Calculated properties

[PBEsol] SmScGe [I4/mmm], (100) surface, 8.6 Å film: work function Φ = 2.95 eV
[PBEsol] BaInGa2Ge(100) surface [#5], 9.7 Å film: work function Φ = 3.58 eV
[r²SCAN+SOC] Ti4InC2P [P-6m2], (11-20) surface, 7.8 Å film: work function Φ = 3.75 eV
[HSE06] VMoSi(10-10) surface [#189], 23.0 Å film: work function Φ = 4.55 eV
[r2SCAN] VMo4 [C2/m], (010) surface, 4.4 Å film: work function Φ = 4.50 eV
[PBEsol] CaPd4In2(100) surface [#136], 7.8 Å film: work function Φ = 3.92 eV
[r2SCAN] L12 Pd3Ag(111) surface, 4.5 Å film: work function Φ = 5.03 eV
[HSE03] Ir3Pt(11-20) surface [#166], 6.8 Å film: work function Φ = 4.97 eV
[r2SCAN] ZrTi2SnSe8 [#12], 2D slab, 1 layer: work function Φ = 5.81 eV
[PBEsol] Ni2VP3(010) surface [#26], 8.6 Å film: work function Φ = 4.80 eV
[HISS] YCuBC(100) surface [#129], 5.3 Å film (remark: doubtful): work function Φ = 3.72 eV
[PBEsol] Ba3Sr, (001) thin film, about 14 Å thick ({110} on the underlying cubic axes): work function Φ = 2.51 eV
[r2SCAN] Ti6Bi2N [P-3m1], (0001) surface, 14.4 Å film: work function Φ = 3.94 eV
[TASK] ScNiP(001) surface [#62], 7.0 Å film: work function Φ = 2.11 eV
[PBEsol] Ca2BeN2 [I4/mmm], (100) surface, 7.0 Å film: work function Φ = 2.52 eV
[r2SCAN] NbWMo4(100) surface [#35], 9.5 Å film: work function Φ = 4.01 eV